Calculated properties

DFT (PBEsol) predicts that the (010) monoclinic Al₃InAs₃Sb surface (Cm) (6.3 Å film) has a surface energy per unit area of 0.71 J/m^2. rMS-RPBEl gives a neutral Bi interstitial in Hf5Bi4 (I4/m) (27-atom cell, Bi-rich) (remark: doubtful: it includes the strain energy of another functional's geometry) an E_form of 2.14 eV. hybrid DFT (HSE06) predicts that cubic NbHfBa₂O₆ (Fm3̄m) has an electronic density of states near the Fermi level (within about 0.4 eV) of 0.197 states/eV per atom. hybrid DFT (HSE06) predicts that monoclinic In₂TlRbCl₄ (P2/m) has a θ_D from the mean sound velocity of 130.7 K. LDA (VWN) predicts that hexagonal Cr₂W₂CN₃ (P6̄m2) has an electronic density of states near the Fermi level (within about 0.4 eV) of 0.571 states/eV per atom. BEEF-vdW predicts that a neutral V vacancy (site 1 of 3) in TiV3In2C2 (P3m1) (32-atom cell, from the pure elements) (remark: doubtful: it includes the strain energy of another functional's geometry) has an E_form of 2.95 eV. SevenNet-l3i5 (machine-learned potential) gives a neutral Cu interstitial (Cuᵢ) in rhombohedral Zn₂CdBeS₄ (R3m) (32-atom cell, from the pure elements) an E_form of 1.04 eV. MACE-MPA-0 (machine-learned potential) gives orthorhombic InGeI₃ (Cmcm) a ΔH_f of -0.53 eV per atom. DFT (PBEsol) predicts that the (010) monoclinic Hg₃Se₂Te surface (Cc) (6.7 Å film) has an ionisation energy of 5.13 eV. rVV10 gives an ultrathin sheet of orthorhombic ordered W₀.₅Mo₀.₅S₂ (Cmm2) (1 layer) an electron affinity of 4.31 eV. PBEsol0 predicts that monoclinic AlScY₂O₆ (C2/m) has a calculated largest gap near E_F of 6.639 eV and a calculated occupied-unoccupied gap of 6.639 eV. DFT (PBEsol) predicts that rhombohedral Ag₃K₃Sb₂ (R3̄m) has a hole eff. mass (directional harmonic avg.) of 0.520 m_0, a polycrystalline shear modulus in the Voigt-Reuss-Hill approximation of 11.11 GPa, a Young's modulus E in the Hill approximation of 28.57 GPa, a single-crystal elastic constant C11 of 40.05 GPa, a single-crystal elastic constant C12 of 12.95 GPa and a single-crystal elastic constant C13 of 13.28 GPa. DFT (PBEsol) predicts that the (101̄0) trigonal Ni₃Co₈Fe surface (P3̄1m) (7.4 Å film) has a magnetic moment of 1.53 Bohr magnetons per atom. HSEsol gives a neutral Sc-on-Co antisite defect (ScCo) in C15 Co₂Sc (24-atom cell) (remark: doubtful: the cells may be in different spin or electronic states, so their differences needn't come from the stated change) an electronic density of states near the Fermi level (within about 0.4 eV) of 0.408 states/eV per atom, a spin polarization near the Fermi level of 0.13 %, a net magnetic moment of the simulation cell (spin only) of 17.83 μB and a largest local spin magnetic moment μ_spin of 1.845 μB. DFT (r2SCAN) gives monoclinic Zr₈N₂O₃ (C2/m) a lattice parameter along the a axis of 10.51 Å, a b-axis lattice constant of 6.488 Å and a c of 5.664 Å. DFT (PBEsol) predicts that cubic Nb₃S (Pm3̄n) has an electronic density of states near the Fermi level (within about 0.4 eV) of 0.547 states/eV per atom, a polycrystalline shear modulus in the Voigt-Reuss-Hill approximation of 81.15 GPa, a Young's modulus E in the Hill approximation of 212.1 GPa, a single-crystal elastic constant C11 of 289.7 GPa, a single-crystal elastic constant C12 of 129.4 GPa and a single-crystal elastic constant C44 of 81.82 GPa.